Q: What does GGA-PBE give for a Fe atom occupying a Mn lattice site in CaMnSi (P4/nmm) (12.5% Fe doping)?
A: The DOS near E_F (about ±0.4 eV) is 0.697 states/eV per atom, the spin polarization near the Fermi level is -18.31 %, the net spin magnetisation per cell is 14.98 μB and the largest atomic spin magnetic moment is 2.160 μB.

Q: What does GGA-PBE give for Pt₂SSe₂Te (Cm)?
A: The DOS near E_F (about ±0.4 eV) is 0.273 states/eV per atom.

Q: What does GGA-PBE give for a neutral vacancy on the Au sublattice in PdAu₂ (I4/mmm) (27-atom supercell)?
A: The DOS near E_F (about ±0.4 eV) is 0.479 states/eV per atom.

Q: What does GGA-PBE give for Pt4Ni2Si3 (Amm2)?
A: The DOS near E_F (about ±0.4 eV) is 0.240 states/eV per atom.